Simulation summary

trigonal MnGaAlTe₃Se [P3m1, trigonal] by r2SCAN+rVV10 → modulus of elasticity in shear 17 GPa, tensile modulus 43 GPa
tetragonal ScHf₄CoPd₁₄ [P4/m, tetragonal] by PBEsol → modulus of elasticity in shear 97 GPa, tensile modulus 250 GPa
Pb2Sb [P-3m1], no spin by r2SCAN+rVV10 → modulus of elasticity in shear 13.5 GPa, tensile modulus 36.5 GPa
Li3Mn4N4 [I-42m] by r2SCAN → modulus of elasticity in shear 59 GPa, tensile modulus 151 GPa
NaGaSn7 [P31] by r2SCAN+rVV10 → modulus of elasticity in shear 22 GPa, tensile modulus 57 GPa
orthorhombic V₂CrTcNiAlB₄ [Pmm2, orthorhombic] by r2SCAN → modulus of elasticity in shear 169 GPa, tensile modulus 416 GPa
hexagonal Ti₃Mn₃GeSi₂ [P6̄2m, hexagonal] by r2SCAN → modulus of elasticity in shear 77 GPa, tensile modulus 191 GPa
triclinic RhVO₄ [P1̄, triclinic] by r2SCAN → modulus of elasticity in shear 97 GPa